Calculated properties

Task: estimate the r2SCAN+rVV10 result for orthorhombic NbNiOs in No. 63.
Answer: energy of formation -0.16 eV/atom

Q: What does r²SCAN give for hexagonal BaGeTeO6 in No. 188?
A: The static permittivity is 9.0.

Task: estimate the r²SCAN result for a neutral Cu vacancy in hexagonal Sc4CuS2 in No. 194 (Cu-rich).
Answer: defect formation energy 0.54 eV

Q: What does r2SCANh give for tetragonal WCd7Zn8Sn16Sb32 in No. 81?
A: The net moment is 0.00 μB/atom.

Task: estimate the r²SCAN result for an isolated Hg impurity in monoclinic Hf3TiN in No. 12.
Answer: heat of solution of Hg 0.91 eV, heat of solution of Hg at saturation 1.36 eV and change of volume by one atom of Hg -1.6 Å³

Q: What does r²SCAN give for the (111) surface of ScAl2Si in P4/mmm?
A: The surface energy is 0.86 J/m2.

Q: What does r2SCAN+rVV10 give for TiFeCoAl in F-43m?
A: The bulk modulus is 211 GPa.

Task: estimate the r²SCAN result for a (01-18)-oriented surface of rhombohedral HfNb3C4 in No. 166 (remark: on (01−18), N next to Hf, H to C).
Answer: energy of NH3's fragments side by side in r2SCAN -0.41 eV

Q: What does r²SCAN give for PrNiSi2 in Cmcm?
A: The bulk modulus is 120 GPa.

Q: What does r²SCAN give for tetragonal Tc2Al in No. 139?
A: The net moment is 0.00 μB/atom.

Q: What does r2SCAN+U give for a (100)-oriented surface of Ho3Fe5O12 garnet (on: cation) (remark: with the H2O split)?
A: The adsorption energy of H2O on a metal or metalloid ion is -2.53 eV.

Task: estimate the r²SCAN result for a (211)-oriented surface of tetragonal Ag2MgSiTe4 in No. 82.
Answer: surface energy 0.36 J/m2

Task: estimate the r²SCAN result for tetragonal Zn11Pb in No. 141.
Answer: density 8.02 g/cm³, energy above competing phases 26 meV/atom, cohesive energy 1.55 eV/atom and states at Fermi level 0.21 per eV per atom

Q: What does HSE give for monoclinic Sb3AsTe6 in No. 11?
A: The computed band gap is 0.38 eV.

Task: estimate the r²SCAN result for the (210) surface of FeB-type HfSi in Pnma (remark: on (210), next to Hf).
Answer: barrier to splitting adsorbed H2 in r2SCAN 0.58 eV, barrier to splitting gaseous H2 in r2SCAN 0.208 eV and transition-state energy for splitting H2 in r2SCAN 0.21 eV

Q: What does r²SCAN give for MnZr15O32 in P1 (remark: the magnetic order is undecided)?
A: The net moment is 0.06 μB/atom.

Task: estimate the the study of doping limits (r2SCAN, against HSE06's band edges) result for trigonal barium tetragermanate in No. 150.
Answer: n-type doping limit below the conduction-band bottom 0.30 eV

Task: estimate the the RPA on the rivals' mixture (on r2SCAN's orbitals) result for orthorhombic HfZr4N6 in No. 63.
Answer: energy above the rivals' mixture by the RPA 49 meV per atom

Task: estimate the r²SCAN result for tetragonal MnFe3Al4 in No. 123 (elements: metals).
Answer: energy of the cheapest swap of two unlike atoms 0.17 eV

Task: estimate the r²SCAN result for orthorhombic TaMnAl in No. 74.
Answer: largest atomic moment 2.92 μB, magnetisation 0.00 T, size of the spin polarisation at Fermi level 0.00 % and lead of parallel spins over the best other order -139 meV per magnetic atom

Task: estimate the r²SCAN result for a (10-10)-oriented surface of hexagonal HfZr3 in No. 194.
Answer: work function 3.73 eV

Task: estimate the HSE06+D3 result for rhombohedral VSe7F48 in No. 148 (remark: the magnetic order is undecided).
Answer: net moment 0.02 μB/atom

Q: What does r²SCAN give for a (041)-oriented surface of orthorhombic Mn2Ni5Ge in No. 55?
A: The adsorption energy of H by r2SCAN is -0.763 eV.

Task: estimate the r²SCAN result for a (21-31)-oriented surface of hexagonal V3AsTe3 in No. 176.
Answer: surface energy 0.63 J/m2

Q: What does r²SCAN give for a (21-31)-oriented surface of hexagonal ScRh3Si2 in No. 191?
A: The surface energy is 1.64 J/m2.

Q: What does r²SCAN give for a (110)-oriented surface of tetragonal BTO in No. 99?
A: The surface energy is 1.15 J/m2.

Q: What does r²SCAN give for orthorhombic MgNi4O6 in No. 63?
A: The bulk modulus is 197 GPa.

Task: estimate the r²SCAN result for hexagonal ZnZr6N4 in No. 194 (remark: the magnetic order is undecided).
Answer: largest atomic moment 0.07 μB, magnetisation 0.06 T, size of the spin polarisation at Fermi level 24 % and lead of parallel spins over the best other order 1 meV per magnetic atom

Task: estimate the r²SCAN result for tetragonal Ti2Ta3Mo4 in No. 139 (remark: the magnetic order is undecided).
Answer: net moment 0.09 μB/atom

Task: estimate the r²SCAN result for a (111)-oriented surface of cubic LiIn in No. 227.
Answer: surface energy 0.50 J/m2

Q: What does r2SCAN+rVV10 give for a (100)-oriented surface of cubic Sc2GeSe4 in No. 227 (remark: may be polar)?
A: The surface energy is 0.69 J/m2.

Task: estimate the RPA, on RPBE's structures result for a (0001)-oriented surface of hexagonal V2GeC in No. 194.
Answer: adsorption energy of CO in the RPA -1.89 eV